Computed values

[RPBE//rev-vdW-DF2] dissociation of adsorbed AlH3(N(CH3)3) into adsorbed AlH3 and adsorbed N(CH3)3 on Rh(111) with 11.9 Al nm⁻² preadsorbed, in-plane cell area 1.01 nm² (remark: the barrier may be too high, as the path starts above the reactants' lowest state; the saddle has no imaginary mode on a rigid slab; the surface itself rearranges; the layer rearranges into a higher form than its reference, and a lower one may exist; the search may have missed a lower arrangement of the layer; the saddle is mainly another motion than the bond's breaking; further bonds break past the saddle): activation barrier from the adsorbed reactant = 0.61 eV, energy of the transition state relative to the gas-phase reactant = -0.28 eV
[r2SCAN+rVV10//rev-vdW-DF2] reaction AlH3(N(CH3)3)* → AlH2(N(CH3)3)* + H* on Ir(111) precovered with 1.9 hfac per nm², 1.61 nm² cell, hfac: hexafluoroacetylacetonate (remark: the same calculation in rev-vdW-DF2 missed its lab check on clean surfaces' barriers; it may split as it lands): activation barrier from the adsorbed reactant = 0.19 eV
[rev-vdW-DF2] dissociation of adsorbed MoO2F2 into adsorbed MoOF2 and O on B-precovered Mo(110) (23.2 B atoms per nm²), in-plane cell area 1.12 nm² (remark: this method missed its lab check on clean surfaces' barriers): activation barrier from the adsorbed reactant = 0.75 eV
[rev-vdW-DF2] the reaction Ru(CH3)Cp(CO)2* → Ru(cyclo[CCHCHCHCH])(CH3)(CO)2* + H* on Ru(0001) precovered with 7.5 NH per nm², 1.59 nm² cell (remark: this method missed its lab check on clean surfaces' barriers; the layer has a lower arrangement that the search missed): activation barrier from the adsorbed reactant = 0.34 eV, energy of the transition state relative to the gas-phase reactant = -1.84 eV, energy of the transition state less that on the clean surface, both relative to the gas = 0.80 eV